Simulation summary

Q: What does DFT (r2SCAN) give for a (30-31)-oriented surface of Ti3S4 (space group P63/m, hexagonal) (terminated by S (out of TiS2), with TiS (out of TiS2) and S beneath)?
A: The electron work function is 4.30 eV.

Task: estimate the DFT (r2SCAN) result for a (001)-oriented surface of IrAl4Ge (space group I41/amd, tetragonal) (terminated by 4 Al, with IrGe beneath and, on the other side, IrGe-terminated, with 4 Al beneath).
Answer: γ_avg 1.87 J/m2 and azimuthally averaged mean surface stress (tensile > 0) 2.1 N/m